DFT results

HSE06 hybrid DFT gives a Si dangling bond (backed by two Si and one Ge, a centre of the Pb family) near the interface of SiO2 on pseudomorphic Si0.75Ge0.25(001) with the in-plane lattice constant of Si (0.9 Å into the Si0.75Ge0.25 from interface 1, total charge +1, reaction: Si-H → bare Si + H in a nearby bond) (remark: one path at one site in one model; the products have a lower arrangement; this method missed its lab check) an energy of the final state relative to the neutral passivated site alone and a hole at the valence edge of Si0.75Ge0.25 of 2.03 eV.